First-principles data

Q: What does DFT (PBEsol) give for InLuZn [P-62m]?
A: The formation enthalpy is -0.4 eV per atom.

Task: estimate the DFT (r2SCAN) result for Na3Au3H4F2 [Cm].
Answer: Debye temperature ΘD from the average sound velocity 150.8 K

Q: What does r2SCAN+D4 give for SrMg2O3 [Immm]?
A: The lowest optical phonon frequency at Γ (imaginary shown as negative) is 115.2 cm^-1, the mean clamped-ion dielectric constant is 3.273 and the static refractive index n(0) averaged over directions is 1.809.

Task: estimate the DFT (PBEsol) result for MoPt3 [I4/mmm] (remark: without LO-TO splitting).
Answer: maximum zone-center phonon frequency (no LO-TO splitting) 185 cm^-1